Simulation summary

When the initial uptake of tricarbonyl(trimethylenemethane)ruthenium after the inhibitor hexafluoroacetylacetone (enol) (100 Pa; a full layer wherever it stays) on bare TiN(100) versus amorphous Si3N4 with 4.3 NH2 and 4.3 NH per nm² (precursor at 10 Pa) is calculated with transition-state theory on rev-vdW-DF2//r2SCAN+rVV10 (no better than guessing on published processes) (remark: this method missed its lab check on sticking probabilities; first steps on ideal surfaces, not a film's selectivity; one patch of a glass that a learned potential made; the slab has a lower form; this approach missed its lab check on selectivity; uptake on Si3N4 may be too low; uptake on TiN(100) may be too low), the log₁₀(r(TiN(100))/r(Si3N4)), T = 150 °C is -25.1, the log₁₀(r(TiN(100))/r(Si3N4)), T = 250 °C is -20.7 and the log₁₀(r(TiN(100))/r(Si3N4)), T = 350 °C is -17.7.